Computed values

Compound & Case & Theory & Remark & Isotropic hyperfine parameter a for ²⁷Al [MHz] & Axial part b of the aluminum-27 hyperfine interaction (A∥ = A$_{iso}$ + 2b) [MHz] \\
\hline
corundum (alumina) & substitutional Ru impurity at the Al site (RuAl), charge 0, spin 1/2, about C3 symmetry, nucleus: Al with 6 O at 1.84 to 2.02 Å, 2.67 Å from the atom with the most spin & DD-PBE0 on HSE06 geometries & the isotropic part lacks core polarization & 1.05 & 0.86 \\
AlN (aluminum nitride) & defect pair of a substitutional Zr impurity at the Al site and a H interstitial defect ($\mathrm{Zr_{Al}}$–$\mathrm{H_{i}}$), charge +1, spin 1/2, about Cs symmetry, nucleus: Al with 4 N at 1.88 to 1.90 Å, 3.63 Å from the atom with the most spin & DFT-HSE06 & this charge is never the stable one; the isotropic part lacks core polarization & 8.23 & 0.83 \\